* CsHgScTe3 [Cmcm]: r²SCAN shear modulus G 14 GPa, elastic modulus (E) 34 GPa
* AuO [P21/c]: r²SCAN shear modulus G 28 GPa, elastic modulus (E) 77 GPa
* Ca2LaGe4 [Immm]: r²SCAN shear modulus G 39 GPa, elastic modulus (E) 95 GPa
* Pt<sub>8</sub>Ti [I4/mmm, tetragonal]: r²SCAN shear modulus G 91 GPa, elastic modulus (E) 245 GPa